{"formula": "LaMnIrSi2", "sg": "I-4m2", "xc": "DFT-r2SCAN", "average volume of lanthanum atoms by Bader partitioning [Å^3]": 20.2, "average volume of manganese atoms by Bader partitioning [Å^3]": 12.3, "average volume of iridium atoms by Bader partitioning [Å^3]": 23.2, "average volume of silicon atoms by Bader partitioning [Å^3]": 16.4}
{"formula": "Zr2O", "sg": "P42/mnm", "xc": "DFT-r2SCAN", "average net Bader charge per Zr atom [e]": 0.75, "average net Bader charge per O atom [e]": -1.50}